Task: estimate the r2SCAN+D4 result for BBrSe (P21, #4).
Answer: density 3.58 g/cm³ and energy above competing phases 57 meV/atom

Task: estimate the hybrid DFT (HSE06) result for CrMnScSe4 (P2/m, #10).
Answer: theoretical band gap 0.0 eV

Q: What does DFT (r2SCAN) give for Sc2ZrTe3 (P63/mmc)?
A: The volume is 25 Å³/atom.

Task: estimate the r2SCAN+rVV10 result for BiGa2Se4 (P4/nnc, #126).
Answer: lowest optical vibration at Γ 31 cm⁻¹, highest vibration at Γ, with the longitudinal shift 296 cm⁻¹ and mean frequency of the polar vibrations 91 cm⁻¹